First-principles data

With ωB97X-D3(BJ), we obtain for gaseous GaMe(dmae)⁻ (singlet, anion of: (2-dimethylaminoethoxo)(methyl)gallium) a Ga–C distance (center to ligand) of 2.116 Å, a R_Ga–O of 1.975 Å, a R_Ga–N of 2.685 Å, an angle between the Ga–C and Ga–N bonds of 89 degrees, an angle between the Ga–C and Ga–O bonds of 98 degrees and an angle between the Ga–N and Ga–O bonds of 75 degrees. Calculations on the gas-phase insertion reaction of SiCl₂ with Ga(CH₃)₃ giving Ga(SiCl₂CH₃)(CH₃)₂ with ωB97X-D3(BJ) yield a length of the reacting Ga–C bond in the first reactant of 1.97 Å, a Mayer bond order of the reacting Ga-C bond in the first reactant of 1.03 and a Hirshfeld charge of Ga in the first reactant of 0.52 e. With ωB97X-D3(BJ), we obtain for gaseous GaMe2(OtBu) (name: (tert-butoxo)dimethylgallium) a Ga–C distance (center to ligand) of 1.957 Å, a R_Ga–O of 1.795 Å, an angle between two Ga–C bonds of 126 degrees, a narrowest C–Ga–O angle of 111 degrees and a θ_max(C–Ga–O) of 122 degrees. With ωB97X-D3(BJ), we obtain for gaseous GaMeF2⁻ (doublet, anion of: difluoro(methyl)gallium) a R_Ga–C of 2.025 Å, a Ga–F distance (center to ligand) of 1.846 Å, an angle between the Ga–C and Ga–F bonds of 108 degrees and an angle between two Ga–F bonds of 104 degrees. With PBE0-D3(BJ), we obtain for gaseous GaEt3(NH2Me) a r(Ga-C) between the central atom and the ligand of 1.993 Å, a r(Ga-N) between the central atom and the ligand of 2.164 Å, an IAO partial charge of the central Ga atom of 0.77 e and a q(Ga) of the central atom from Bader analysis of 1.34 e. Calculations on the product complex of the gas-phase ligand exchange Ga(CH3)3 + AlI3 → Ga(CH3)2I + Al(CH3)I2 (singlet) with ωB97X-D3(BJ) yield a Ga-C bond length (bond that breaks during the reaction) of 4.42 Å, a Ga-C Mayer bond order (bond broken by the reaction) of 0.00, an Al-I bond length (bond that breaks during the reaction) of 2.61 Å, an Al-I Mayer bond order (bond broken by the reaction) of 0.73, a separation of the gallium and iodine atoms between which the reaction forms a bond of 2.70 Å and a Mayer bond index of the Ga-I bond that the reaction creates of 0.53. Calculations on gaseous GaMe(vinyl)⁻ (singlet, anion of: methyl(vinyl)gallium) with ωB97X-D3(BJ) yield a Ga–C distance (center to ligand) of 2.091 Å and an angle between two Ga–C bonds of 95 degrees. With PBE0-D3(BJ), we obtain for gaseous GaMe2(OSiH3) a r(Ga-C) between the central atom and the ligand of 1.941 Å, a r(Ga-O) between the central atom and the ligand of 1.798 Å, an IAO partial charge of the central Ga atom of 1.06 e and a q(Ga) of the central atom from Bader analysis of 1.49 e. With PBE0-D3(BJ), we obtain for gaseous Ga(CF3)3 a r(Ga-C) between the central atom and the ligand of 2.017 Å, an IAO partial charge of the central Ga atom of 0.75 e and a q(Ga) of the central atom from Bader analysis of 1.36 e. Calculations on gaseous Ga(iPr)⁺ (doublet, cation of: isopropylgallium) with ωB97X-D3(BJ) yield a Ga–C distance (center to ligand) of 2.243 Å. With ωB97X-D3(BJ), we obtain for gas-phase ligand exchange between Ga(CH₃)₃ and SiH₂Cl₂ to form Ga(CH₃)₂Cl and SiH₂ClCH₃ a length of the reacting Ga–C bond in the first reactant of 1.97 Å, a Mayer bond order of the reacting Ga-C bond in the first reactant of 1.03, a Hirshfeld charge of Ga in the first reactant of 0.52 e, a r(Si-Cl) for the reacting bond of reactant 2 of 2.04 Å, a Mayer bond order of the second reactant's reacting silicon–chlorine bond of 1.18 and a Hirshfeld charge on Si in the second reactant of 0.35 e. With ωB97X-D3(BJ), we obtain for the gas-phase silyl-transfer TS leading from the reactants Ga(CH₃)₃ and SiHCl₃ to the products Ga(SiCl₃)(CH₃)₂ and CH₄ (singlet pathway) a breaking Ga–C bond length of 2.16 Å, a Mayer bond index of the breaking Ga···C bond of 0.62, a breaking H–Si bond length of 1.82 Å, a Mayer bond index of the breaking H···Si bond of 0.41, a forming Ga–Si bond length of 2.66 Å and a Mayer's bond order for the nascent gallium-silicon bond of 0.35. Calculations on the first-order saddle point on the gas-phase protolysis pathway from Ga(C₂H₅)₃ + N₂H₄ to Ga(NH₂NH)(C₂H₅)₂ + C₂H₆ (singlet pathway) with ωB97X-D3(BJ) yield a breaking Ga–C bond length of 2.26 Å, a Mayer bond index of the breaking Ga···C bond of 0.51, a breaking H–N bond length of 1.33 Å, a Mayer bond index of the breaking H···N bond of 0.40, a forming Ga–N bond length of 2.01 Å and a Mayer's bond order for the nascent gallium-nitrogen bond of 0.66. With ωB97X-D3(BJ), we obtain for the gas-phase insertion reaction of SiH₂ with Ga(CH₃)₃ giving Ga(SiH₂CH₃)(CH₃)₂ a Ga···C separation in the product after cleavage of this bond of 3.58 Å, a product Mayer bond order for the broken gallium–carbon bond of 0.00, a newly formed Ga–Si bond distance in the product of 2.40 Å, a Ga–Si Mayer bond order in the product (new bond) of 0.92, a newly formed Si–C bond distance in the product of 1.88 Å and a Si–C Mayer bond order in the product (new bond) of 1.10. With PBE0-D3(BJ), we obtain for gaseous [Ga(iPr)3]2 a r(Ga-C) between the central atom and the ligand of 1.988 Å, an IAO partial charge of the central Ga atom of 0.79 e, a q(Ga) of the central atom from Bader analysis of 1.27 e and a separation of the two central atoms of 4.195 Å. Calculations on gaseous GaEt3(OMe2) with PBE0-D3(BJ) yield a r(Ga-C) between the central atom and the ligand of 1.986 Å, a r(Ga-O) between the central atom and the ligand of 2.230 Å, an IAO partial charge of the central Ga atom of 0.81 e and a q(Ga) of the central atom from Bader analysis of 1.36 e. Calculations on the gas-phase conversion of Ga(CH₃)₃ to Ga(SiCl₃)(CH₃)₂ via silylation by SiHCl₃ with release of CH₄ with ωB97X-D3(BJ) yield a length of the reacting Ga–C bond in the first reactant of 1.97 Å, a Mayer bond order of the reacting Ga-C bond in the first reactant of 1.03, a Hirshfeld charge of Ga in the first reactant of 0.52 e, a r(H-Si) for the reacting bond of reactant 2 of 1.47 Å and a Mayer bond order of the second reactant's reacting hydrogen–silicon bond of 0.94. With ωB97X-D3(BJ), we obtain for the gas-phase ligand exchange Ga(CH3)3 + AlH3 → GaH(CH3)2 + AlH2(CH3) a length of the reacting Ga–C bond in the first reactant of 1.97 Å, a Mayer bond order of the reacting Ga-C bond in the first reactant of 1.03, a Hirshfeld charge of Ga in the first reactant of 0.52 e, a r(Al-H) for the reacting bond of reactant 2 of 1.59 Å, a Mayer bond order of the second reactant's reacting aluminum–hydrogen bond of 0.95 and a Hirshfeld charge on Al in the second reactant of 0.49 e. With ωB97X-D3(BJ), we obtain for gaseous GaMe2(GeH3) (name: (germyl)dimethylgallium) a Ga–C distance (center to ligand) of 1.969 Å, a R_Ga–Ge of 2.432 Å, an angle between two Ga–C bonds of 120 degrees and an angle between the Ga–C and Ga–Ge bonds of 120 degrees. With ωB97X-D3(BJ), we obtain for gaseous GaMe2(NHtBu) (name: (tert-butylamido)dimethylgallium) a Ga–C distance (center to ligand) of 1.966 Å, a R_Ga–N of 1.829 Å, an angle between two Ga–C bonds of 123 degrees, a narrowest C–Ga–N angle of 113 degrees and a θ_max(C–Ga–N) of 124 degrees. With PBE0-D3(BJ), we obtain for gaseous GaMe2Br a r(Ga-C) between the central atom and the ligand of 1.944 Å, a r(Ga-Br) between the central atom and the ligand of 2.314 Å, an IAO partial charge of the central Ga atom of 0.86 e and a q(Ga) of the central atom from Bader analysis of 1.33 e. With PBE0-D3(BJ), we obtain for gaseous GaMe2(NEt2) a r(Ga-C) between the central atom and the ligand of 1.956 Å, a r(Ga-N) between the central atom and the ligand of 1.825 Å, an IAO partial charge of the central Ga atom of 0.88 e and a q(Ga) of the central atom from Bader analysis of 1.39 e. With ωB97X-D3(BJ), we obtain for gaseous GaMe(SMe) (name: (methanethiolato)(methyl)gallium) a Ga–C distance (center to ligand) of 1.989 Å, a R_Ga–S of 2.210 Å and an angle between the Ga–C and Ga–S bonds of 116 degrees. With ωB97X-D3(BJ), we obtain for gaseous GaMe(Me-amd)⁺ (singlet, cation of: (N,N'-dimethylacetamidinato)(methyl)gallium) a Ga–C distance (center to ligand) of 1.916 Å, a Ga–N distance (center to ligand) of 1.921 Å, an angle between the Ga–C and Ga–N bonds of 145 degrees and an angle between two Ga–N bonds of 70 degrees. With ωB97X-D3(BJ), we obtain for the gas-phase ligand exchange Ga(C2H5)3 + AlCl3 → Ga(C2H5)2Cl + Al(C2H5)Cl2 a length of the reacting Ga–C bond in the first reactant of 1.98 Å, a Mayer bond order of the reacting Ga-C bond in the first reactant of 1.01, a Hirshfeld charge of Ga in the first reactant of 0.50 e, a r(Al-Cl) for the reacting bond of reactant 2 of 2.07 Å, a Mayer bond order of the second reactant's reacting aluminum–chlorine bond of 1.27 and a Hirshfeld charge on Al in the second reactant of 0.54 e. Calculations on the entrance-channel complex of the gas-phase Ga(C₂H₅)₃ + CH₃OH → Ga(C₂H₅)₂(CH₃O) + C₂H₆ protolysis (singlet spin state) with ωB97X-D3(BJ) yield a Ga-C bond length (bond that breaks during the reaction) of 1.99 Å, a Ga-C Mayer bond order (bond broken by the reaction) of 1.01, a H-O bond length (bond that breaks during the reaction) of 0.97 Å, a H-O Mayer bond order (bond broken by the reaction) of 0.94, a separation of the gallium and oxygen atoms between which the reaction forms a bond of 2.21 Å and a Mayer bond index of the Ga-O bond that the reaction creates of 0.27. Calculations on gaseous GaMe(OH)2 with PBE0-D3(BJ) yield a r(Ga-C) between the central atom and the ligand of 1.934 Å, a minimum Ga-O distance from the central atom to a ligand of 1.775 Å, a longest Ga–O coordination distance at the Ga center of 1.785 Å, an IAO partial charge of the central Ga atom of 1.17 e and a q(Ga) of the central atom from Bader analysis of 1.65 e. With ωB97X-D3(BJ), we obtain for gaseous GaMe2(SiMe3) (name: dimethyl(trimethylsilyl)gallium) a Ga–C distance (center to ligand) of 1.980 Å, a R_Ga–Si of 2.404 Å, an angle between two Ga–C bonds of 115 degrees, a narrowest C–Ga–Si angle of 122 degrees and a θ_max(C–Ga–Si) of 123 degrees. With ωB97X-D3(BJ), we obtain for gaseous GaMe(OtBu)⁻ (singlet, anion of: (tert-butoxo)(methyl)gallium) a Ga–C distance (center to ligand) of 2.073 Å, a R_Ga–O of 1.932 Å and an angle between the Ga–C and Ga–O bonds of 92 degrees. Calculations on gaseous GaMe(OMe)2⁻ (doublet, anion of: dimethoxo(methyl)gallium) with ωB97X-D3(BJ) yield a Ga–C distance (center to ligand) of 2.013 Å, a Ga–O distance (center to ligand) of 1.890 Å, a narrowest C–Ga–O angle of 106 degrees, a θ_max(C–Ga–O) of 108 degrees and an angle between two Ga–O bonds of 107 degrees. Calculations on the first-order saddle point on the gas-phase protolysis pathway from Ga(CH₃)₃ + HCl to Ga(CH₃)₂Cl + CH₄ (singlet pathway) with ωB97X-D3(BJ) yield a breaking Ga–C bond length of 2.10 Å, a Mayer bond index of the breaking Ga···C bond of 0.71, a breaking H–Cl bond length of 1.46 Å, a Mayer bond index of the breaking H···Cl bond of 0.60, a forming Ga–Cl bond length of 2.58 Å and a Mayer's bond order for the nascent gallium-chlorine bond of 0.36. With ωB97X-D3(BJ), we obtain for gaseous GaMe2(PH3)⁺ (singlet, cation of: dimethyl(phosphine)gallium) a Ga–C distance (center to ligand) of 1.929 Å, a R_Ga–P of 2.513 Å, an angle between two Ga–C bonds of 148 degrees and an angle between the Ga–C and Ga–P bonds of 106 degrees.